DFT results

Task: estimate the DD-PBE0 on HSE06 geometries result for Ga-site Ru in GaP (charge -1, spin 1, about C3v symmetry, nucleus: Ru with 4 P at 2.27 to 2.32 Å, part of the defect and with the most spin) (remark: transition-metal guests' couplings missed their lab check; the ground state is unsure; the orbital term is left out, and may be large).
Answer: isotropic ¹⁰¹Ru hyperfine coupling a 28.6 MHz and axial ¹⁰¹Ru hyperfine coupling b (A∥ = a + 2b) 16.3 MHz

Task: estimate the r2SCAN meta-GGA result for S substituting for Si at the Lomer dislocation in Si in Fd-3m, cubic (Burgers vector 1/2⟨110⟩, line along ⟨110⟩, glide plane (001), core structure: 5/7 ring, one defect per 15.4 Å of line) (remark: not checked against measurements; the crystal between the cell's cores is strongly sheared).
Answer: transition level above the bulk valence band (+1/0, at the core) 0.34 eV, transition level above the bulk valence band (+2/+1, in the bulk) 0.23 eV and transition level above the bulk valence band (+1/0, in the bulk) 0.58 eV

Task: estimate the harmonic transition-state theory on r²SCAN+rVV10//rev-vdW-DF2 result for the reaction Ru(CH3NC(CH3)NCH2)(Me-amd)(CO)2* → Ru(Me-amd)(CO)2* + CH3NC(CH3)NCH2* on Ru(0001) (Me-amd: N,N'-dimethylacetamidinate) (remark: the same calculation in rev-vdW-DF2 missed its lab check on barriers; a ligand is bound by another atom than usual; the barrier may be far too high, as the path may not begin at the reactant's lowest pose; no saddle, as the path falls straight to the products).
Answer: log10 of the backward rate constant in s⁻¹ (300 °C, per site at unit coverages) 4.1

Task: estimate the r2SCAN meta-GGA result for an O atom (bonded to 1 In and 2 Ga; 3.06 Å from the defect) at interstitial H (charge -1; as H on metal; nearest metals Ga at 1.5 Å, Ga at 2.6 Å, Ga at 2.8 Å, Ga at 3.4 Å and Zn at 3.4 Å) in a-InGaZnO (In:Ga:Zn = 1:2:1) (remark: such values missed their lab check; a learned potential made the glass; usually not the lowest form at this charge; includes a lasting rearrangement of the glass).
Answer: quadrupole coupling C_Q of ¹⁷O 5.08 MHz and field-gradient asymmetry η 0.80

Task: estimate the PBEsol ΔSCF on r²SCAN+rVV10 geometries result for an N atom (bonded to 2 C and Si) of intact adsorbed SiMe2(NMe2)2 on adsorbate-free (100) surface of Si<sub>0.5</sub>Ge<sub>0.5</sub> with p(2×2)-ordered tilted dimers (coverage = 0.82/nm2) (remark: its lab check passed, but had no case like this; one random arrangement of the alloy; at best metastable, as a reacted form is lower).
Answer: core-level N 1s binding energy (from the vacuum level of the adsorbate-free surface, calibrated to one measured line) 404.58 eV

Task: estimate the harmonic transition-state theory on rev-vdW-DF2 result for the reaction AlCl* → Al* + Cl* on Al/Cu-terminated η2-CuAl(001) (axes b < c < a) (remark: this method missed its lab check on barriers).
Answer: log10 of the forward rate constant in s⁻¹ (200 °C) 9.3, log10 of the forward rate constant in s⁻¹ (300 °C) 9.9, log10 of the forward rate constant in s⁻¹ (400 °C) 10.3, log10 of the backward rate constant in s⁻¹ (300 °C, per site at unit coverages) 8.7 and log10 of the reaction probability per collision from the gas (300 °C) 0.0

Q: What does r2SCAN meta-GGA give for an O atom (bonded to 3 Ga; 3.98 Å from the defect) at an O vacancy holding two H (charge 0; as two H on metals; the missing O was bonded to 3 Ga; nearest metals Ga at 1.9 Å, Ga at 2.3 Å, Ga at 2.7 Å, Ga at 3.0 Å and Ga at 3.3 Å) in amorphous In-Ga oxide (In:Ga = 1:2) (remark: such values missed their lab check; a learned potential made the glass; includes a lasting rearrangement of the glass)?
A: The quadrupole coupling C_Q of ¹⁷O is 4.77 MHz and the field-gradient asymmetry η is 0.36.

Q: What does RPBE give for Co at the Σ7 (321)[-111] symmetric tilt grain boundary in fcc Ir (one solute atom per 0.83 nm²) (remark: the same calculation in r2SCAN missed its lab check)?
A: The segregation energy from a substitutional site in bulk Ir (negative if bound) (most stable site) is -0.05 eV.

Q: What does RPBE at r²SCAN's lattice give for C on O's site in HfO2 in Pca21 (charge +3, at a 4-fold site of O, C1 symmetry)?
A: The mean distance from C to 2 O neighbours (for the defect's C) is 1.406 Å.

Q: What does r2SCAN meta-GGA give for an unsupported Ø 0.95 nm nanowire with [001] axial orientation, made of PtSi in Pnma, orthorhombic (longitudinal transport at 300 K, one 28-atom Pt<sub>14</sub>Si<sub>14</sub> unit per period) (remark: not checked against measurements; partly reconstructed from the ideal cut; gapped, so only thermal carriers conduct and the value is very unsure)?
A: The ballistic conductance is 1.54 G₀, the ballistic conductance per cross-sectional area is 0.168 ×10¹⁵ S/m², the ratio to the bulk's ballistic conductance per area is 0.429 and the ratio to the bulk's conductivity (at the same constant relaxation time) is 0.121.

Task: estimate the HSE06 on r²SCAN geometries result for SiC in P6<sub>3</sub>mc, hexagonal (6H structure, (0001)[1-100] shear strain applied, other strain components free to relax) (remark: the same calculation in r2SCAN missed its lab check).
Answer: ideal shear strength (estimated at r2SCAN's peak strain) 32.2 GPa

Task: estimate the ωB97M-V/C-PCM//B3LYP-D4 result for NH<sub>3</sub>-facilitated water attack on cluster-modeled SiGe (Ge(OH)<sub>3</sub>-SiH<sub>3</sub>) with Ge-Si bond rupture in an aqueous medium (associative pathway, 3 additional explicit waters, etchant concentration 1 mol/L) (remark: this method missed its lab check).
Answer: Gibbs energy of the reactant complex relative to the separated reactants (25 °C) 14.6 kJ/mol, Gibbs energy of the first transition state relative to the separated reactants (Ge-O forms and H transfer, 25 °C) 40.0 kJ/mol, Gibbs energy of the first intermediate relative to the separated reactants (adduct, 25 °C) 39.8 kJ/mol, Gibbs energy of the second transition state relative to the separated reactants (Ge-Si breaks, 25 °C) 117.4 kJ/mol, Gibbs energy of the second intermediate relative to the separated reactants (with the bond broken and a new group on the center, 25 °C) 112.2 kJ/mol and Gibbs energy of the third transition state relative to the separated reactants (H transfer, 25 °C) 118.0 kJ/mol

Task: estimate the HISS result for Bi on Ti's site in anatase TiO2 in I41/amd (net spin 1 μB at charge 0 and 0 μB at charge -1) (remark: one charge is never the lowest (negative U); such values missed their lab check).
Answer: vertical emission energy if radiative (electron capture at charge 0) 0.50 eV and vertical photoionization energy (electron release from charge -1) 2.57 eV

Task: estimate the r²SCAN with semicore states result for a Zn atom (bonded to 4 O at 1.88 to 2.07 Å) in a-Ga-Zn-O (cation ratio Ga:Zn = 1:1) (no defects, quench #8) (remark: such values missed their lab check; a learned potential made the glass).
Answer: quadrupole coupling C_Q of ⁶⁷Zn 25.9 MHz

Task: estimate the DD-r²SCAN result for Mn on Ga's site next to interstitial Be in wurtzite GaN in P63mc (in its lowest form at each charge) (remark: not checked against measurements).
Answer: transition level above valence band (+2/+1) 0.93 eV, pressure coefficient of the transition level's height above the valence band (+2/+1) 2 meV/GPa and pressure coefficient of the transition level's depth below the conduction band (+2/+1) 35 meV/GPa

Q: What does B3LYP-D4/C-PCM with no outer waters give for [Cd(H<sub>3</sub>SiO<sub>4</sub>)<sub>2</sub>(H<sub>2</sub>O)<sub>4</sub>] in water (octahedral, singlet, ligand bound by 2 O, protonated at O ×6; ligand, in any protonation state: silicate)?
A: The highest harmonic wavenumber is 3829 cm-1.

Q: What does RPBE on rescaled PBEsol geometries give for adsorbed atomic H on the (110) surface of RuAl in Pm-3m (unreconstructed, with the step along [1-11], on the vicinal (5 4 -1) surface with terraces 10.9 Å wide, one H per 10.3 Å of step, with H at the step, bonded to 1 Ru of the step's foot and 1 Ru of the terrace) (remark: not checked against measurements)?
A: The energy relative to its best terrace site (the lower of its 2 distinct values) is 0.04 eV and the energy relative to its best terrace site (the higher of its 2 distinct values) is 0.05 eV.

Q: What does RPBE give for an ordinary bond between two Si atoms near the SiO<sub>2</sub>/Si(001) boundary in model 3 (1.6 Å into the Si from interface 1, total charge 0, reaction: Si-Si + NH3 → Si-NH2 + H-Si) (remark: one path at one site in one model; not checked against measurements)?
A: The energy of the initial state relative to the neutral site alone and NH3 in the gas is 0.68 eV and the energy of the final state relative to the neutral site alone and NH3 in the gas is 1.92 eV.

Task: estimate the r²SCAN ΔSCF on r²SCAN+rVV10 geometries result for a C atom (bonded to H, 2 C and Hf; one of 8 alike) of intact adsorbed Hf(MeCp)2Me(OMe) on dried amorphous SiO2, with strained, exposed Si and 1.4 free OH per nm² (coverage 0.69 per nm²) (remark: not checked against measurements; one small patch, and a learned potential made the glass; the surface is metastable, as it has a lower form).
Answer: core-level C 1s binding-energy shift (relative to C bonded to H, 2 C and Hf in gaseous Hf(MeCp)2Me(OMe), a mean over 8 such atoms) -0.08 eV, initial-state part of the C 1s shift (relative to C bonded to H, 2 C and Hf in gaseous Hf(MeCp)2Me(OMe), a mean over 8 such atoms) 0.62 eV and final-state (screening) part of the C 1s shift (relative to C bonded to H, 2 C and Hf in gaseous Hf(MeCp)2Me(OMe), a mean over 8 such atoms) -0.70 eV

Task: estimate the r²SCAN+rVV10 result for polar orthorhombic HfO<sub>2</sub> (space group Pca2_1) with 6.25% of the cations replaced by Sc and 6.25% by P (zero stress, one Hf<sub>28</sub>Sc<sub>2</sub>P<sub>2</sub>O<sub>64</sub> special quasirandom structure (SQS)) (remark: not checked against measurements; uncertain, as one strain is very soft).
Answer: Hill bulk modulus 192 GPa and Hill shear modulus 85 GPa

Task: estimate the DD-RSH-CAM result for Be on Zr's site in ZrSiO4 in I41/amd.
Answer: highest stable charge 3 e and lowest stable charge -2 e

Task: estimate the r²SCAN+rVV10 result for a 6-layer stack of WS2 in AbA CaC AbA BcB AbA BcB stacking (sites lettered from the bottom, anions in capitals) (remark: not checked against measurements).
Answer: share of the conduction band minimum on layer 5 from the bottom 9 % and share of the conduction band minimum on layer 6 from the bottom 2 %

Task: estimate the optB88-vdW//rev-vdW-DF2 result for Co(CH<sub>2</sub>CHCH<sub>2</sub>)(CO)* → Co(CH<sub>2</sub>CHCH<sub>2</sub>)* + CO* on Co/Si-terminated CoSi<sub>2</sub>(110) (remark: the same calculation in rev-vdW-DF2 missed its lab check).
Answer: activation barrier from the adsorbed reactant 0.21 eV

Q: What does DD-r²SCAN give for Ta on Zr's site in monoclinic ZrO2 in P21/c (net spin 0 μB at charge +1 and 1 μB at charge 0)?
A: The transition level above valence band (+1/0) is 4.95 eV and the transition level below conduction band (+1/0) is 1.06 eV.